Calculated properties

Crystal  Symmetry  Theory  Energy of mixing ΔE_mix (reference states: MgHgSe2 and MgHgS2, both in space group Pmn21) [meV atom⁻¹]
Hg2 Mg2 S1 Se3  No. 6  mBEEF  16.58